Simulation summary

[r2SCAN] Ba4OF6 (P42/nmc): root-mean-square displacement of barium along the c axis at 298 K = 0.098 Å, Ba RMS displacement ⊥ c at 298 K = 0.098 Å, root-mean-square displacement of oxygen along the c axis at 298 K = 0.120 Å, O RMS displacement ⊥ c at 298 K = 0.103 Å, root-mean-square displacement of fluorine along the c axis at 298 K = 0.121 Å, F RMS displacement ⊥ c at 298 K = 0.124 Å
[r2SCAN+rVV10] BiZnSr2Sb (Cmc2_1): u_rms(Bi) along a at 298 K = 0.100 Å, root-mean-square displacement of bismuth atoms along b at 298 K = 0.102 Å, root-mean-square displacement of bismuth along the c axis at 298 K = 0.165 Å, u_rms(Sb) along a at 298 K = 0.089 Å, root-mean-square displacement of antimony atoms along b at 298 K = 0.112 Å, root-mean-square displacement of antimony along the c axis at 298 K = 0.104 Å
[r2SCAN] CuLaO3 (Ama2): u_rms(La) along a at 298 K = 0.066 Å, root-mean-square displacement of lanthanum atoms along b at 298 K = 0.070 Å, root-mean-square displacement of lanthanum along the c axis at 298 K = 0.069 Å, u_rms(Cu) along a at 298 K = 0.060 Å, root-mean-square displacement of copper atoms along b at 298 K = 0.065 Å, root-mean-square displacement of copper along the c axis at 298 K = 0.079 Å
[r2SCAN+rVV10] GaMg2AgSe4 (I-42m): root-mean-square displacement of silver along the c axis at 298 K = 0.187 Å, Ag RMS displacement ⊥ c at 298 K = 0.164 Å, root-mean-square displacement of magnesium along the c axis at 298 K = 0.131 Å, Mg RMS displacement ⊥ c at 298 K = 0.127 Å, root-mean-square displacement of gallium along the c axis at 298 K = 0.110 Å, Ga RMS displacement ⊥ c at 298 K = 0.113 Å
[r2SCAN] LiCu2BP2O8(OH)2 (C2/c): u_rms(H) along a at 298 K = 0.207 Å, root-mean-square displacement of hydrogen atoms along b at 298 K = 0.229 Å, root-mean-square displacement of hydrogen along the c axis at 298 K = 0.151 Å, u_rms(B) along a at 298 K = 0.076 Å, root-mean-square displacement of boron atoms along b at 298 K = 0.083 Å, root-mean-square displacement of boron along the c axis at 298 K = 0.085 Å
[r2SCAN] CuLaTeS (P2_1/c): u_rms(La) along a at 298 K = 0.094 Å, root-mean-square displacement of lanthanum atoms along b at 298 K = 0.083 Å, root-mean-square displacement of lanthanum along the c axis at 298 K = 0.093 Å, u_rms(Cu) along a at 298 K = 0.113 Å, root-mean-square displacement of copper atoms along b at 298 K = 0.126 Å, root-mean-square displacement of copper along the c axis at 298 K = 0.116 Å
[r2SCAN] CaCu5-type Cu5Y: root-mean-square displacement of yttrium along the c axis at 298 K = 0.106 Å, Y RMS displacement ⊥ c at 298 K = 0.083 Å, root-mean-square displacement of copper along the c axis at 298 K = 0.078 Å, Cu RMS displacement ⊥ c at 298 K = 0.090 Å
[r2SCAN] GaMnCu2Se4 (I-4): root-mean-square displacement of copper along the c axis at 298 K = 0.125 Å, Cu RMS displacement ⊥ c at 298 K = 0.127 Å, root-mean-square displacement of manganese along the c axis at 298 K = 0.112 Å, Mn RMS displacement ⊥ c at 298 K = 0.118 Å, root-mean-square displacement of gallium along the c axis at 298 K = 0.108 Å, Ga RMS displacement ⊥ c at 298 K = 0.108 Å
[r2SCAN] Mg2GeO4 (Imma): u_rms(O) along a at 298 K = 0.069 Å, root-mean-square displacement of oxygen atoms along b at 298 K = 0.066 Å, root-mean-square displacement of oxygen along the c axis at 298 K = 0.065 Å
[r2SCAN+rVV10] Sn2MgK2S6 (C2/m): u_rms(K) along a at 298 K = 0.147 Å, root-mean-square displacement of potassium atoms along b at 298 K = 0.149 Å, root-mean-square displacement of potassium along the c axis at 298 K = 0.122 Å, u_rms(Mg) along a at 298 K = 0.100 Å, root-mean-square displacement of magnesium atoms along b at 298 K = 0.096 Å, root-mean-square displacement of magnesium along the c axis at 298 K = 0.128 Å
[r2SCAN] Bi2TmO4Cl (P4/mmm): root-mean-square displacement of thulium along the c axis at 298 K = 0.086 Å, Tm RMS displacement ⊥ c at 298 K = 0.069 Å, root-mean-square displacement of bismuth along the c axis at 298 K = 0.075 Å, Bi RMS displacement ⊥ c at 298 K = 0.072 Å, root-mean-square displacement of oxygen along the c axis at 298 K = 0.093 Å, O RMS displacement ⊥ c at 298 K = 0.078 Å
[r2SCAN] fergusonite YNbO4 (C2/c): u_rms(Y) along a at 298 K = 0.067 Å, root-mean-square displacement of yttrium atoms along b at 298 K = 0.065 Å, root-mean-square displacement of yttrium along the c axis at 298 K = 0.068 Å, u_rms(Nb) along a at 298 K = 0.063 Å, root-mean-square displacement of niobium atoms along b at 298 K = 0.069 Å, root-mean-square displacement of niobium along the c axis at 298 K = 0.059 Å
[r2SCAN] Sc2SrS4 (Pnma): u_rms(Sr) along a at 298 K = 0.096 Å, root-mean-square displacement of strontium atoms along b at 298 K = 0.083 Å, root-mean-square displacement of strontium along the c axis at 298 K = 0.095 Å, u_rms(Sc) along a at 298 K = 0.087 Å, root-mean-square displacement of scandium atoms along b at 298 K = 0.083 Å, root-mean-square displacement of scandium along the c axis at 298 K = 0.083 Å
[r2SCAN+U] MnNiLa2O6 (P2_1/c): u_rms(Mn) along a at 298 K = 0.054 Å, root-mean-square displacement of manganese atoms along b at 298 K = 0.054 Å, root-mean-square displacement of manganese along the c axis at 298 K = 0.055 Å, u_rms(O) along a at 298 K = 0.081 Å, root-mean-square displacement of oxygen atoms along b at 298 K = 0.086 Å, root-mean-square displacement of oxygen along the c axis at 298 K = 0.082 Å
[r2SCAN+rVV10] Ag3Ho2CsTe5 (Cmcm): u_rms(Ho) along a at 298 K = 0.110 Å, root-mean-square displacement of holmium atoms along b at 298 K = 0.119 Å, root-mean-square displacement of holmium along the c axis at 298 K = 0.108 Å, u_rms(Te) along a at 298 K = 0.113 Å, root-mean-square displacement of tellurium atoms along b at 298 K = 0.112 Å, root-mean-square displacement of tellurium along the c axis at 298 K = 0.110 Å
[r2SCAN] RbCrUO6(OH)·H2O (P2_1/c): u_rms(Rb) along a at 298 K = 0.184 Å, root-mean-square displacement of rubidium atoms along b at 298 K = 0.193 Å, root-mean-square displacement of rubidium along the c axis at 298 K = 0.179 Å, u_rms(Cr) along a at 298 K = 0.140 Å, root-mean-square displacement of chromium atoms along b at 298 K = 0.114 Å, root-mean-square displacement of chromium along the c axis at 298 K = 0.106 Å
[r2SCAN] TiBaO3 (P2_1/m): u_rms(O) along a at 298 K = 0.124 Å, root-mean-square displacement of oxygen atoms along b at 298 K = 0.135 Å, root-mean-square displacement of oxygen along the c axis at 298 K = 0.126 Å
[r2SCAN+rVV10] MnHfSe4 (P2/m): u_rms(Se) along a at 298 K = 0.096 Å, root-mean-square displacement of selenium atoms along b at 298 K = 0.092 Å, root-mean-square displacement of selenium along the c axis at 298 K = 0.104 Å
[r2SCAN+rVV10] In2Rb4S5 (P-1): u_rms(S) along a at 298 K = 0.172 Å, root-mean-square displacement of sulfur atoms along b at 298 K = 0.147 Å, root-mean-square displacement of sulfur along the c axis at 298 K = 0.149 Å
[r2SCAN+U] Sr2MnB2O6 (C2/m): u_rms(B) along a at 298 K = 0.073 Å, root-mean-square displacement of boron atoms along b at 298 K = 0.072 Å, root-mean-square displacement of boron along the c axis at 298 K = 0.080 Å, u_rms(O) along a at 298 K = 0.084 Å, root-mean-square displacement of oxygen atoms along b at 298 K = 0.083 Å, root-mean-square displacement of oxygen along the c axis at 298 K = 0.107 Å
[r2SCAN+U] Mn4Sr7O15 (P2_1/c): u_rms(O) along a at 298 K = 0.087 Å, root-mean-square displacement of oxygen atoms along b at 298 K = 0.091 Å, root-mean-square displacement of oxygen along the c axis at 298 K = 0.085 Å
[r2SCAN+rVV10] SnAl2BaS6 (C2/c): u_rms(Ba) along a at 298 K = 0.132 Å, root-mean-square displacement of barium atoms along b at 298 K = 0.097 Å, root-mean-square displacement of barium along the c axis at 298 K = 0.101 Å, u_rms(Al) along a at 298 K = 0.090 Å, root-mean-square displacement of aluminum atoms along b at 298 K = 0.107 Å, root-mean-square displacement of aluminum along the c axis at 298 K = 0.096 Å
[r2SCAN+rVV10] ordered Sr0.375Ca0.625Te (R-3m): root-mean-square displacement of strontium along the c axis at 298 K = 0.106 Å, Sr RMS displacement ⊥ c at 298 K = 0.105 Å, root-mean-square displacement of calcium along the c axis at 298 K = 0.111 Å, Ca RMS displacement ⊥ c at 298 K = 0.112 Å, root-mean-square displacement of tellurium along the c axis at 298 K = 0.102 Å, Te RMS displacement ⊥ c at 298 K = 0.102 Å
[r2SCAN] Fe5B3 (I4/mcm): root-mean-square displacement of iron along the c axis at 298 K = 0.058 Å, Fe RMS displacement ⊥ c at 298 K = 0.056 Å, root-mean-square displacement of boron along the c axis at 298 K = 0.072 Å, B RMS displacement ⊥ c at 298 K = 0.066 Å
[r2SCAN] HoLiP4O12 (C2/c): u_rms(P) along a at 298 K = 0.074 Å, root-mean-square displacement of phosphorus atoms along b at 298 K = 0.075 Å, root-mean-square displacement of phosphorus along the c axis at 298 K = 0.078 Å, u_rms(O) along a at 298 K = 0.100 Å, root-mean-square displacement of oxygen atoms along b at 298 K = 0.097 Å, root-mean-square displacement of oxygen along the c axis at 298 K = 0.098 Å
[r2SCAN] Mg4B2S6O25 (P-3): root-mean-square displacement of oxygen along the c axis at 298 K = 0.107 Å, O RMS displacement ⊥ c at 298 K = 0.098 Å
[r2SCAN+U] NbCrCa2O6 (P2_1/c): u_rms(Nb) along a at 298 K = 0.054 Å, root-mean-square displacement of niobium atoms along b at 298 K = 0.053 Å, root-mean-square displacement of niobium along the c axis at 298 K = 0.053 Å, u_rms(O) along a at 298 K = 0.075 Å, root-mean-square displacement of oxygen atoms along b at 298 K = 0.076 Å, root-mean-square displacement of oxygen along the c axis at 298 K = 0.076 Å
[r2SCAN+rVV10] ordered AuSe0.5S0.5 (Cm): u_rms(Au) along a at 298 K = 0.137 Å, root-mean-square displacement of gold atoms along b at 298 K = 0.121 Å, root-mean-square displacement of gold along the c axis at 298 K = 0.109 Å, u_rms(Se) along a at 298 K = 0.129 Å, root-mean-square displacement of selenium atoms along b at 298 K = 0.104 Å, root-mean-square displacement of selenium along the c axis at 298 K = 0.118 Å
[r2SCAN+rVV10] hexagonal GeSb2Te4: root-mean-square displacement of germanium along the c axis at 298 K = 0.152 Å, Ge RMS displacement ⊥ c at 298 K = 0.131 Å, root-mean-square displacement of antimony along the c axis at 298 K = 0.141 Å, Sb RMS displacement ⊥ c at 298 K = 0.113 Å, root-mean-square displacement of tellurium along the c axis at 298 K = 0.110 Å, Te RMS displacement ⊥ c at 298 K = 0.098 Å
[r2SCAN+rVV10] BiSF (Pnma): u_rms(Bi) along a at 298 K = 0.114 Å, root-mean-square displacement of bismuth atoms along b at 298 K = 0.100 Å, root-mean-square displacement of bismuth along the c axis at 298 K = 0.119 Å, u_rms(S) along a at 298 K = 0.096 Å, root-mean-square displacement of sulfur atoms along b at 298 K = 0.088 Å, root-mean-square displacement of sulfur along the c axis at 298 K = 0.094 Å
[r2SCAN+rVV10] BaSiP2 (C2/c): u_rms(P) along a at 298 K = 0.105 Å, root-mean-square displacement of phosphorus atoms along b at 298 K = 0.105 Å, root-mean-square displacement of phosphorus along the c axis at 298 K = 0.093 Å
[r2SCAN] Ba3Ge6O12N2 (P-3): root-mean-square displacement of barium along the c axis at 298 K = 0.108 Å, Ba RMS displacement ⊥ c at 298 K = 0.108 Å, root-mean-square displacement of germanium along the c axis at 298 K = 0.082 Å, Ge RMS displacement ⊥ c at 298 K = 0.077 Å, root-mean-square displacement of oxygen along the c axis at 298 K = 0.094 Å, O RMS displacement ⊥ c at 298 K = 0.115 Å